Simulation summary

* (11$\bar{2}$0) MoCrCN surface (P3m1), 8.3 Å film: r²SCAN+rVV10 (remark: doubtful: it includes the strain energy of another functional's geometry) surface energy 2.89 J/m2
* Y4ScCu5 (P4/mmm), (110) surface, 9.6 Å film: DFT-HSE06 (remark: doubtful: it includes the strain energy of another functional's geometry) surface energy 1.16 J/m2